[BEEF-vdW on rev-vdW-DF2 geometries] bare Ta(110), ordered monolayer of the alkyne C12H5F17 (R-C≡CH → RCC* + ½ H2, R = 1H,1H,2H,2H-perfluorodecyl), 3.72 molecules per nm², 2 per cell (remark: not checked against measurements): energy of reaction per attached molecule starting from the unfunctionalised substrate and the gas (negative if downhill) = -4.38 eV, Φ_bare = 5.01 eV
[rev-vdW-DF2] hydroxylated (-111) face of monoclinic-phase HfO2 with singly coordinated OH at 2.3 nm⁻² and bridging OH at 2.3 nm⁻², band of the antisymmetric Hf-O stretch of O bonded to three Hf and Mo (mixed with the Mo-O stretch of OH bonded to Hf and Mo; the 3rd highest in wavenumber of 3 such; one mode per cell) at the reacting site after the step O-MoF5* + H2O → O-MoF4(OH)* + HF (earlier: MoF6 binds at O-H and loses F as HF), 1.3 nm² surface cell (remark: such values missed their lab check in r2SCAN+rVV10; other bonds also changed, which the equation doesn't show; the product may have lower forms; less sure, as it couples to atoms that were held): harmonic vibrational frequency = 455 cm⁻¹